First-principles data

Sc2TcCu in Fm-3m (spin-orbit: if heavy) was studied in r2SCAN meta-GGA, where its electrical resistivity due to phonon scattering at 300 K in the direction of highest conductivity (r²SCAN plus any spin-orbit coupling correction) equals 11.53 μΩ cm, its maximum-to-minimum directional resistivity ratio from r2SCAN with any spin-orbit coupling correction equals 1.00, its phonon contribution to the electrical resistivity at 77 K (Ziman formula) equals 1.58 μΩ cm, its r2SCAN phonon-limited temperature coefficient of resistivity α at 300 K with any correction for spin-orbit coupling equals 0.371 % per K, its electron Drude lifetime τ_D at T = 300 K from r2SCAN, with spin–orbit correction if any equals 21.7 fs and its plasma frequency (r2SCAN, with any SOC correction) equals 4.42 eV.
Within r2SCAN+rVV10, BeSiP2 in I-42d is found to have a ΔH_f of -0.45 eV atom⁻¹.
Within r2SCAN+rVV10, Li2Ga3AlAs2Te4 in P-4m2 is found to have an atomic volume of 26.8 Å3/atom.
Within HSE06+D3, GeSe3 in Pbcm is found to have a ΔH_f of -0.12 eV atom⁻¹.
Tl2AsP in I-42d was studied in HSE06 hybrid DFT, where its theoretical density equals 7.40 g/cm^3 and its signed distance to the hull of all other phases (positive above) equals 138 meV atom⁻¹.
Li2Sn2S3 in C2/m was studied in r2SCAN+rVV10, where its atomic volume equals 21.3 Å3/atom.
Lu2I5Cl in C2 was studied in r2SCAN meta-GGA, where its theoretical density equals 3.91 g/cm^3 and its cohesive energy E_c equals 3.74 eV atom⁻¹.
primitive tetragonal HoRh4B4 was studied in isotropic Eliashberg theory in r2SCAN, where its T_c obtained from the isotropic Eliashberg equations with the r²SCAN functional equals 13.5 K. As measured, HoRh4B4 (B4LuRh4 type, Ccce) has a superconducting temperature of 1.4 K.
Within r2SCAN meta-GGA, PdSnSe in Pca21 is found to have a total magnetic moment per atom of 0.00 μB per atom.
ScTiS3 in R-3 was studied in r2SCAN meta-GGA, where its theoretical density equals 3.11 g/cm^3, its signed distance to the hull of all other phases (positive above) equals 40 meV atom⁻¹ and its cohesive energy E_c equals 5.39 eV atom⁻¹.
Within DFT (PBEsol), Zr3B4S in P63/mmc is found to have a smallest principal value of the phonon-limited resistivity tensor at 300 K of 7.82 μΩ cm, a maximum-to-minimum directional resistivity ratio of 1.84, a phonon contribution to the electrical resistivity at 77 K (Ziman formula) of 0.56 μΩ cm, a temperature coefficient of resistivity (TCR) due to electron-phonon scattering at 300 K of 0.471 % per K, an electron momentum relaxation time at 300 K (Drude model) of 44.5 fs and a plasma frequency (PBEsol) of 3.45 eV.
CuBe2BS4 in Pmn21 was studied in r2SCAN meta-GGA, where its electronic contribution to the dielectric constant from r2SCAN equals 6.15.